Relaxed structures from a DFT study of SiHI2 adsorbed on Si-terminated C54-TiSi2(111) precovered with 10.3 Cl per nm²

They can include metastable forms and reference structures, such as a clean host or a free molecule. Learned potentials proposed many of the starting structures, and made any amorphous part.

A slab (Cl14HI2Si49Ti24), relaxed in rev-vdW-DF2 with the first 30 atoms held:
90
Lattice="11.8869 0 0 -3.2621 11.4608 0 0 0 25" pbc="T T F"
Si 0.07 2.651 6
Si 6.014 2.651 6
Si 2.945 6.471 6
Si 8.889 6.471 6
Si -0.123 10.292 6
Si 5.82 10.292 6
Si 3.042 1.896 6.934
Si 8.986 1.896 6.934
Si -0.026 5.716 6.934
Si 5.917 5.716 6.934
Si 2.849 9.536 6.934
Si 8.792 9.536 6.934
Ti 5.072 0.384 7.256
Ti 11.016 0.384 7.256
Ti 2.004 4.204 7.256
Ti 7.947 4.204 7.256
Ti -1.065 8.024 7.256
Ti 4.879 8.024 7.256
Ti -0.968 3.448 8.19
Ti 4.975 3.448 8.19
Ti 1.907 7.269 8.19
Ti 7.85 7.269 8.19
Ti -1.162 11.089 8.19
Ti 4.782 11.089 8.19
Si 1.062 1.936 8.512
Si 7.005 1.936 8.512
Si 3.937 5.757 8.512
Si 9.88 5.757 8.512
Si 0.868 9.577 8.512
Si 6.812 9.577 8.512
Si 3.999 1.216 9.399
Si 9.941 1.22 9.409
Si 0.929 5.019 9.443
Si 6.874 5.048 9.423
Si -2.182 8.844 9.441
Si 3.76 8.863 9.462
Si 8.644 11.163 9.631
Si 8.828 3.432 9.656
Si 2.92 3.457 9.689
Si -0.17 7.298 9.726
Si 5.742 7.301 9.704
Si 2.717 11.148 9.714
Si 5.759 10.355 10.526
Si 5.871 2.648 10.623
Si 2.855 6.469 10.642
Si 8.747 6.53 10.554
Si -0.077 10.349 10.578
Si 0.015 2.638 10.748
Ti 2.107 1.145 11.038
Ti -1.143 5.008 11.008
Ti 8.034 1.206 11.146
Ti 4.923 5.016 11.067
Ti 7.743 8.819 11.21
Ti 1.869 8.799 11.257
Ti 1.812 4.121 11.849
Ti 7.801 4.177 11.804
Si -2.129 10.309 11.807
Ti 10.954 0.312 11.88
Ti 4.922 0.339 11.996
Ti -1.198 7.927 12.029
Ti 4.763 8.031 11.994
Si 9.997 2.723 12.141
Si 3.807 10.463 12.145
Si 0.818 6.376 12.166
Si 6.778 6.464 12.196
Si 3.923 2.835 12.276
Si 9.244 5.73 13.147
Si 5.987 10.261 13.108
Si 3.424 5.142 13.342
Cl 2.889 0.525 13.444
Cl 7.551 2.272 13.353
Si 5.696 4.017 13.423
Si 0.218 9.676 13.353
Cl 2.866 8.028 13.463
Cl 8.754 8.076 13.519
Cl 0.022 7.058 14.22
Cl 5.891 7.18 14.16
Cl 2.729 11.29 14.178
Cl -0.103 0.428 14.298
Si 10.911 2.38 14.291
Cl 0.788 3.541 14.357
Cl 9.377 5.408 15.207
Cl 5.849 10.279 15.228
Cl 3.192 5.43 15.405
Cl 6.086 3.974 15.466
Si 0.366 9.931 15.77
Cl 10.023 2.346 16.137
H 0.507 11.373 16.122
I -1.848 9.312 16.707
I 2.115 8.76 17.041

A slab (Cl14HI2Si49Ti24), relaxed in rev-vdW-DF2 with the first 30 atoms held:
90
Lattice="11.8869 0 0 -3.2621 11.4608 0 0 0 25" pbc="T T F"
Si 0.07 2.651 6
Si 6.014 2.651 6
Si 2.945 6.471 6
Si 8.889 6.471 6
Si -0.123 10.292 6
Si 5.82 10.292 6
Si 3.042 1.896 6.934
Si 8.986 1.896 6.934
Si -0.026 5.716 6.934
Si 5.917 5.716 6.934
Si 2.849 9.536 6.934
Si 8.792 9.536 6.934
Ti 5.072 0.384 7.256
Ti 11.016 0.384 7.256
Ti 2.004 4.204 7.256
Ti 7.947 4.204 7.256
Ti -1.065 8.024 7.256
Ti 4.879 8.024 7.256
Ti -0.968 3.448 8.19
Ti 4.975 3.448 8.19
Ti 1.907 7.269 8.19
Ti 7.85 7.269 8.19
Ti -1.162 11.089 8.19
Ti 4.782 11.089 8.19
Si 1.062 1.936 8.512
Si 7.005 1.936 8.512
Si 3.937 5.757 8.512
Si 9.88 5.757 8.512
Si 0.868 9.577 8.512
Si 6.812 9.577 8.512
Si 3.998 1.216 9.399
Si 9.942 1.22 9.409
Si 0.93 5.019 9.443
Si 6.873 5.048 9.423
Si -2.182 8.845 9.441
Si 3.76 8.863 9.462
Si 8.645 11.162 9.632
Si 8.829 3.432 9.656
Si 2.92 3.457 9.69
Si -0.171 7.298 9.725
Si 5.742 7.301 9.704
Si 2.717 11.148 9.714
Si 5.759 10.355 10.526
Si 5.87 2.648 10.623
Si 2.856 6.469 10.643
Si 8.747 6.53 10.553
Si -0.079 10.348 10.578
Si 0.015 2.639 10.748
Ti 2.106 1.145 11.038
Ti -1.143 5.009 11.007
Ti 8.034 1.207 11.146
Ti 4.923 5.016 11.068
Ti 7.743 8.819 11.21
Ti 1.869 8.8 11.256
Ti 1.811 4.122 11.849
Ti 7.8 4.178 11.803
Si -2.129 10.31 11.812
Ti 10.954 0.314 11.88
Ti 4.922 0.338 11.997
Ti -1.199 7.928 12.029
Ti 4.762 8.032 11.993
Si 9.996 2.725 12.142
Si 3.807 10.463 12.145
Si 0.818 6.378 12.164
Si 6.778 6.465 12.195
Si 3.922 2.835 12.279
Si 9.245 5.731 13.143
Si 5.986 10.262 13.107
Si 3.422 5.139 13.345
Cl 2.888 0.527 13.443
Cl 7.549 2.274 13.353
Si 5.695 4.02 13.423
Si 0.219 9.675 13.352
Cl 2.866 8.028 13.463
Cl 8.755 8.075 13.521
Cl 0.02 7.064 14.219
Cl 5.89 7.182 14.158
Cl 2.73 11.289 14.178
Cl -0.107 0.438 14.296
Si 10.903 2.388 14.297
Cl 0.782 3.546 14.362
Cl 9.384 5.402 15.202
Cl 5.85 10.28 15.227
Cl 3.191 5.429 15.408
Cl 6.091 3.983 15.466
Si 0.366 9.94 15.768
Cl 10.017 2.343 16.144
H 0.514 11.381 16.114
I -1.849 9.324 16.703
I 2.11 8.762 17.04

A slab (Cl14HI2Si49Ti24), relaxed in rev-vdW-DF2 with the first 30 atoms held:
90
Lattice="11.8869 0 0 -3.2621 11.4608 0 0 0 25" pbc="T T F"
Si 0.07 2.651 6
Si 6.014 2.651 6
Si 2.945 6.471 6
Si 8.889 6.471 6
Si -0.123 10.292 6
Si 5.82 10.292 6
Si 3.042 1.896 6.934
Si 8.986 1.896 6.934
Si -0.026 5.716 6.934
Si 5.917 5.716 6.934
Si 2.849 9.536 6.934
Si 8.792 9.536 6.934
Ti 5.072 0.384 7.256
Ti 11.016 0.384 7.256
Ti 2.004 4.204 7.256
Ti 7.947 4.204 7.256
Ti -1.065 8.024 7.256
Ti 4.879 8.024 7.256
Ti -0.968 3.448 8.19
Ti 4.975 3.448 8.19
Ti 1.907 7.269 8.19
Ti 7.85 7.269 8.19
Ti -1.162 11.089 8.19
Ti 4.782 11.089 8.19
Si 1.062 1.936 8.512
Si 7.005 1.936 8.512
Si 3.937 5.757 8.512
Si 9.88 5.757 8.512
Si 0.868 9.577 8.512
Si 6.812 9.577 8.512
Si 3.979 1.194 9.421
Si 9.944 1.237 9.435
Si 0.943 5.03 9.423
Si -2.124 8.82 9.45
Si 3.812 8.848 9.4
Si 6.836 5.025 9.454
Si 2.699 11.088 9.649
Si 2.889 3.464 9.698
Si 8.82 3.501 9.653
Si -0.107 7.255 9.72
Si 5.748 7.311 9.719
Si 8.656 11.081 9.675
Si 5.862 2.642 10.547
Si 0.039 2.716 10.577
Si 2.919 6.514 10.631
Si -0.176 10.308 10.647
Si 5.76 10.405 10.73
Si 8.895 6.509 10.755
Ti 1.965 1.088 10.99
Ti 7.896 1.222 11.023
Ti 1.828 8.779 10.98
Ti 7.707 8.845 11.043
Ti -0.972 5.003 11.133
Ti 4.888 4.917 11.181
Ti 4.918 0.3 11.879
Ti 11.009 0.536 11.863
Si 9.838 2.733 11.917
Ti 7.742 4.105 11.938
Ti -1.086 7.955 11.949
Si -2.196 10.169 11.948
Ti 1.905 4.126 11.989
Si 6.86 6.558 12.01
Si 3.691 10.317 12.032
Si 3.836 2.54 12.079
Ti 4.812 7.986 12.107
Si 1.043 6.534 12.231
Si 6.501 1.83 13.149
Si -0.096 3.052 13.187
Si 3.228 6.173 13.26
Si 0.666 9.271 13.303
Cl 1.143 0.35 13.412
Cl 5.801 4.07 13.418
Si 7.217 9.671 13.372
Si -1.362 5.563 13.592
Cl 9.618 0.172 13.842
Cl 4.211 9.467 14.024
Cl 2.921 3.083 14.117
Cl 6.301 6.973 14.133
Cl 9.737 7.526 14.139
Cl 0.781 11.317 14.134
Cl 8.699 4.525 14.316
Cl 1.307 8.462 15.138
Cl 6.891 1.622 15.196
Cl -0.37 2.448 15.208
Cl -0.135 5.541 15.275
Cl 7.914 9.562 15.352
Si 3.771 5.764 15.735
H 5.013 4.946 15.784
I 4.422 7.787 17.053
I 2.358 4.508 17.355

A slab (Cl14HI2Si49Ti24), relaxed in rev-vdW-DF2 with the first 30 atoms held:
90
Lattice="11.8869 0 0 -3.2621 11.4608 0 0 0 25" pbc="T T F"
Si 0.07 2.651 6
Si 6.014 2.651 6
Si 2.945 6.471 6
Si 8.889 6.471 6
Si -0.123 10.292 6
Si 5.82 10.292 6
Si 3.042 1.896 6.934
Si 8.986 1.896 6.934
Si -0.026 5.716 6.934
Si 5.917 5.716 6.934
Si 2.849 9.536 6.934
Si 8.792 9.536 6.934
Ti 5.072 0.384 7.256
Ti 11.016 0.384 7.256
Ti 2.004 4.204 7.256
Ti 7.947 4.204 7.256
Ti -1.065 8.024 7.256
Ti 4.879 8.024 7.256
Ti -0.968 3.448 8.19
Ti 4.975 3.448 8.19
Ti 1.907 7.269 8.19
Ti 7.85 7.269 8.19
Ti -1.162 11.089 8.19
Ti 4.782 11.089 8.19
Si 1.062 1.936 8.512
Si 7.005 1.936 8.512
Si 3.937 5.757 8.512
Si 9.88 5.757 8.512
Si 0.868 9.577 8.512
Si 6.812 9.577 8.512
Si 3.954 1.2 9.427
Si 9.956 1.236 9.398
Si 0.905 4.987 9.376
Si -2.204 8.877 9.384
Si 3.811 8.893 9.41
Si 6.808 4.998 9.47
Si -0.249 7.353 9.597
Si 2.907 3.508 9.747
Si 8.842 3.477 9.695
Si 5.797 7.388 9.674
Si 2.669 11.124 9.662
Si 8.653 11.124 9.705
Si 0.009 2.683 10.546
Si -0.308 10.266 10.559
Si 5.822 10.394 10.636
Si 5.909 2.589 10.652
Si 3.118 6.633 10.745
Si 8.963 6.539 10.773
Ti 7.988 1.22 10.985
Ti -1.045 4.924 11.045
Ti 1.79 8.843 10.963
Ti 1.984 1.082 11.091
Ti 7.771 8.785 11.052
Ti 4.896 4.899 11.389
Si 0.923 6.418 11.56
Si 6.84 6.474 11.771
Ti 4.845 0.189 11.944
Ti -1.037 8.041 11.919
Ti 10.894 0.358 11.979
Ti 7.783 4.092 11.957
Ti 4.928 8.178 11.976
Si 3.837 10.419 11.965
Si 3.871 2.529 12.114
Si 9.939 2.709 12.083
Ti 1.926 4.079 12.109
Si -2.275 10.24 12.13
Si 0.255 2.406 12.998
Cl 1.01 9.428 13.264
Cl 5.921 3.797 13.438
Si 5.785 10.707 13.412
Si 7.722 1.381 13.502
Si -1.442 5.225 13.547
Cl 7.051 7.995 13.474
Si -0.641 11.157 13.506
Si 3.959 5.914 13.725
Cl 1.764 5.722 14.092
Cl 3.05 2.844 14.247
Cl 8.389 5.172 14.214
Cl 3.788 8.039 14.186
Cl 5.721 0.709 14.262
Cl -1.245 7.371 14.272
Cl -0.065 0.887 14.584
Cl 8.391 2.136 15.323
Cl -0.726 4.299 15.323
Cl 5.729 10.27 15.491
Cl 4.629 5.477 15.669
Si -0.664 10.933 15.934
H 2.51 0.848 16.502
I -2.604 9.664 16.775
I 1.346 9.862 16.892

A slab (Cl14HI2Si49Ti24), relaxed in rev-vdW-DF2 with the first 30 atoms held:
90
Lattice="11.8869 0 0 -3.2621 11.4608 0 0 0 25" pbc="T T F"
Si 0.07 2.651 6
Si 6.014 2.651 6
Si 2.945 6.471 6
Si 8.889 6.471 6
Si -0.123 10.292 6
Si 5.82 10.292 6
Si 3.042 1.896 6.934
Si 8.986 1.896 6.934
Si -0.026 5.716 6.934
Si 5.917 5.716 6.934
Si 2.849 9.536 6.934
Si 8.792 9.536 6.934
Ti 5.072 0.384 7.256
Ti 11.016 0.384 7.256
Ti 2.004 4.204 7.256
Ti 7.947 4.204 7.256
Ti -1.065 8.024 7.256
Ti 4.879 8.024 7.256
Ti -0.968 3.448 8.19
Ti 4.975 3.448 8.19
Ti 1.907 7.269 8.19
Ti 7.85 7.269 8.19
Ti -1.162 11.089 8.19
Ti 4.782 11.089 8.19
Si 1.062 1.936 8.512
Si 7.005 1.936 8.512
Si 3.937 5.757 8.512
Si 9.88 5.757 8.512
Si 0.868 9.577 8.512
Si 6.812 9.577 8.512
Si 9.956 1.209 9.42
Si 0.936 5.028 9.4
Si 6.889 5.002 9.448
Si -2.16 8.835 9.423
Si 3.807 8.876 9.435
Si 3.958 1.202 9.453
Si 8.905 3.434 9.718
Si 2.872 3.495 9.715
Si -0.175 7.268 9.652
Si 5.782 7.261 9.675
Si 2.684 11.142 9.655
Si 8.64 11.105 9.702
Si -0.284 10.277 10.547
Si 0.047 2.696 10.632
Si 8.837 6.49 10.646
Si 5.787 10.353 10.578
Si 6.023 2.692 10.748
Si 2.886 6.586 10.735
Ti -1.045 4.959 10.985
Ti 4.834 5.024 11.04
Ti 7.714 8.73 10.996
Ti 1.757 8.863 11.019
Ti 8.034 1.177 11.112
Ti 2.009 1.093 11.182
Ti 4.863 0.28 11.937
Ti 7.925 4.135 11.947
Si 6.816 6.347 11.949
Ti -1.22 7.947 11.88
Ti 4.871 8.172 11.863
Si 3.703 10.371 11.921
Ti 10.914 0.303 11.996
Si 3.983 2.733 11.991
Si 0.815 6.501 12.039
Ti 1.946 4.173 12.108
Si -2.305 10.185 12.101
Si 10.047 2.708 12.219
Si 0.368 9.469 13.145
Si 5.659 10.669 13.198
Si 0.354 2.337 13.252
Si 9.675 5.471 13.289
Cl 2.913 0.256 13.414
Si 4.355 5.838 13.373
Cl 6.896 7.987 13.413
Si 7.635 1.717 13.56
Cl 3.504 7.798 13.851
Cl 1.345 5.643 14.041
Cl 3.41 3.153 14.116
Cl 6.876 3.685 14.137
Cl -2.099 7.51 14.135
Cl 8.652 10.773 14.153
Cl 5.819 0.696 14.313
Cl 10.319 4.658 15.125
Cl 8.895 1.683 15.217
Cl 0.795 9.218 15.173
Cl 5.398 10.066 15.224
Cl 5.042 5.71 15.357
Si 0.838 2.372 15.809
H 1.387 3.747 16.005
I 2.593 0.892 16.806
I 11.05 2.227 17.654

A slab (Cl14Si48Ti24), relaxed in rev-vdW-DF2 with the first 30 atoms held:
86
Lattice="11.8869 0 0 -3.2621 11.4608 0 0 0 25" pbc="T T F"
Si 0.07 2.651 6
Si 6.014 2.651 6
Si 2.945 6.471 6
Si 8.889 6.471 6
Si -0.123 10.292 6
Si 5.82 10.292 6
Si 3.042 1.896 6.934
Si 8.986 1.896 6.934
Si -0.026 5.716 6.934
Si 5.917 5.716 6.934
Si 2.849 9.536 6.934
Si 8.792 9.536 6.934
Ti 5.072 0.384 7.256
Ti 11.016 0.384 7.256
Ti 2.004 4.204 7.256
Ti 7.947 4.204 7.256
Ti -1.065 8.024 7.256
Ti 4.879 8.024 7.256
Ti -0.968 3.448 8.19
Ti 4.975 3.448 8.19
Ti 1.907 7.269 8.19
Ti 7.85 7.269 8.19
Ti -1.162 11.089 8.19
Ti 4.782 11.089 8.19
Si 1.062 1.936 8.512
Si 7.005 1.936 8.512
Si 3.937 5.757 8.512
Si 9.88 5.757 8.512
Si 0.868 9.577 8.512
Si 6.812 9.577 8.512
Si 4.007 1.212 9.402
Si 9.956 1.224 9.412
Si 0.932 5.024 9.447
Si 6.858 5.048 9.438
Si -2.179 8.861 9.444
Si 3.769 8.854 9.467
Si 8.662 11.149 9.643
Si 2.932 3.447 9.719
Si 8.827 3.435 9.662
Si -0.165 7.305 9.732
Si 5.751 7.3 9.712
Si 2.719 11.13 9.702
Si -0.106 10.332 10.549
Si 5.774 10.361 10.521
Si 5.846 2.635 10.623
Si 2.853 6.461 10.648
Si 8.753 6.552 10.563
Si 0.01 2.662 10.745
Ti 2.097 1.135 11.033
Ti -1.145 5.034 11.014
Ti 8.04 1.202 11.138
Ti 4.905 4.975 11.127
Ti 1.876 8.794 11.211
Ti 7.772 8.851 11.227
Ti 7.794 4.178 11.811
Ti 10.956 0.352 11.878
Ti 1.797 4.145 11.857
Si -2.127 10.388 11.905
Ti 4.951 0.349 11.967
Ti -1.182 7.98 12.013
Ti 4.77 8.031 11.998
Si 9.986 2.741 12.146
Si 0.807 6.409 12.211
Si 6.778 6.465 12.198
Si 3.82 10.455 12.153
Si 3.789 2.671 12.466
Si 9.256 5.744 13.145
Si 6.009 10.271 13.099
Si -0.101 10.371 13.124
Cl 7.506 2.249 13.339
Si 5.641 3.924 13.418
Si 3.409 5.104 13.38
Cl 2.849 8.08 13.436
Cl 8.787 8.099 13.542
Cl 2.686 11.226 14.128
Cl 5.889 7.19 14.151
Cl 0.03 7.258 14.154
Cl 0.011 0.561 14.284
Si 10.882 2.434 14.307
Cl 0.681 3.691 14.415
Cl 9.444 5.437 15.203
Cl 5.922 10.311 15.214
Cl -0.379 10.433 15.222
Cl 6.091 3.984 15.447
Cl 3.191 5.491 15.426
Cl 9.926 2.326 16.114
